Simulation summary

TiVSi4 (P21/m), Cr substituting for V, 1 in 4 by PET-OMat-S (machine-learned potential) -> energy of substitution 0.83 eV
PtTe (R-3m), In substituting for Pt, 1 in 14 by GGA-PBE (remark: doubtful: it includes the strain energy of another functional's geometry) -> energy of substitution 0.54 eV
ordered W0.25Mo0.75S0.75Se1.25 (P3m1), Cl_S (site 3 of 3), on 1 of 9 sublattice sites by DFT-LDA (remark: doubtful: it includes the strain energy of another functional's geometry) -> energy of substitution 1.09 eV
Ge3Si3N8 (R3), O substituting for N (next to 3 Si), 1 in 16 by r2SCAN meta-GGA -> energy of substitution 0.86 eV
ZrTiN2 (R-3m), B substituting for N (next to 3 Ti and 3 Zr), 1 in 16 by DFT-LDA -> energy of substitution 3.22 eV
PdSeS (P21/c), Sb_S, on 1 of 8 sublattice sites by r²SCAN+rVV10 -> energy of substitution 0.19 eV
Li2CaSiO4 (I-42m), Ge_Si, on 1 of 4 sublattice sites by r²SCAN+SOC -> energy of substitution 3.76 eV
YSc2In2N5 (R-3m), Al_In, on 1 of 6 sublattice sites by GGA-PBE -> energy of substitution -2.13 eV
IrCuAl4 (I422), Ga_Al, on 1 of 16 sublattice sites by r2SCAN meta-GGA -> energy of substitution 0.38 eV
L12 Ni3Si, Mn_Ni, on 1 of 24 sublattice sites by GGA-PBEsol -> energy of substitution 0.61 eV
TaWMo2Se8 (Pmm2), Sb_Se (next to 1 Mo and 2 W), on 1 of 16 sublattice sites by PET-OMAD-S (machine-learned potential) (remark: doubtful: it includes the strain energy of another functional's geometry) -> energy of substitution 1.60 eV
ordered Si0.5Ge0.5O2 (Cmmm), Sb_Ge, on 1 of 4 sublattice sites by GGA-PBEsol (remark: doubtful: it includes the strain energy of another functional's geometry) -> energy of substitution 3.72 eV
Y2PdNiBi2 (R3m), Cu_Ni, on 1 of 4 sublattice sites by GGA-PBEsol -> energy of substitution 0.79 eV
CoAgAl (P3m1), Pb substituting for Ag, 1 in 9 by MACE-MPA-0 (machine-learned potential) -> energy of substitution 0.16 eV
GeBiSbSe4, Sn_Sb in a sheet, on 1 of 4 sublattice sites by GGA-PBEsol -> energy of substitution -0.38 eV
Hf2ZrTi2N5 (C2/m), Sn substituting for Ti, 1 in 6 by r²SCAN+D3(BJ)-ATM+SOC (remark: doubtful: it includes the strain energy of another functional's geometry) -> energy of substitution 6.33 eV
R8 Ge (R-3), Al substituting for Ge (site 1 of 2), 1 in 32 by GGA-PBEsol -> energy of substitution 0.17 eV
ordered W0.5Mo0.5Te2 (Pm), Sb_Te (site 4 of 8), on 1 of 16 sublattice sites by GGA-PBE (remark: doubtful: it includes the strain energy of another functional's geometry) -> energy of substitution 0.77 eV
HfVSi (P4/nmm), Ge_Si, on 1 of 8 sublattice sites by AM05 (remark: doubtful: it includes the strain energy of another functional's geometry) -> energy of substitution 0.39 eV
ordered Ge0.5Si2.5N4 (I-4), B_Si (site 2 of 2), on 1 of 10 sublattice sites by GGA-PBE -> energy of substitution 2.72 eV
Ti2CN (R-3m), O_N, on 1 of 7 sublattice sites by r2SCAN meta-GGA -> energy of substitution -1.96 eV
B2 ScAg (Pm-3m), Ta substituting for Sc, 1 in 16 by MACE-MPA-0 (machine-learned potential) -> energy of substitution 2.08 eV
layered LiNbO2, P_O, on 1 of 16 sublattice sites by SevenNet-0+D3(BJ) (machine-learned potential) -> energy of substitution 4.68 eV
TiNbCN (P4/mmm), Ta_Nb, on 1 of 8 sublattice sites by GGA-PBEsol -> energy of substitution -0.11 eV